According to PBEsol, β-Ge3N4(0001) (P6_3/m) (thickness t = 6.2 Å) has an ionisation energy of 6.27 eV.
At the r2SCAN+SOC level, VNbTa2Ti4Si8 (Cmmm) (remark: doubtful: it includes the strain energy of another functional's geometry) shows a mixing energy relative to Ti2TaVSi4 and Ti2TaNbSi4 in the Pmm2 structure of 2.444 meV/atom.